Simulation summary

Co3Fe (I4/mmm), neutral V_{Fe}, calculated in a cell of 32 atoms | PBEsol | DOS near EF (about ±0.4 eV): 1.201 states/eV per atom | spin polarization near EF: -45.69 % | total spin magnetic moment of the cell: 56.5 Bohr magnetons | maximum local spin moment: 2.584 Bohr magnetons
BaS2 (C2/c) | PBEsol | relative permittivity εr (electronic contribution, averaged over directions): 5.516 | n_avg (long-wavelength limit, mean over directions): 2.349
RuCo4Al5 (Cmmm) | PET-OMat-S (machine-learned potential) | V/N: 12 Å3/atom
AlZn (P4/nmm), neutral O_{i}, 32-atom host supercell, Al-rich regime | WC (remark: doubtful: it includes the strain energy of another functional's geometry) | E_form: -3.6 eV
Mo2VSe2Te4 (P3m1), Bi substituting for Se (site 1 of 2), 1 in 8 | PET-OMat-S (machine-learned potential) (remark: doubtful: it includes the strain energy of another functional's geometry) | substitution energy: 1.7 eV
Cu9Co2Sb (P-3m1) | MACE-MPA-0 (machine-learned potential) (remark: not the ground state) | incompressibility: 121 GPa
As2BeSi (Pmn21) | PBEsol | electron effective mass: 0.32 m0
In2Lu6O5S7 (P1) | r²SCAN (remark: doubtful: the cell and its end members may not have kept one structure) | mixing energy relative to Lu3InO6 and Lu3InS6 in the R-3 structure: 120.6 meV atom⁻¹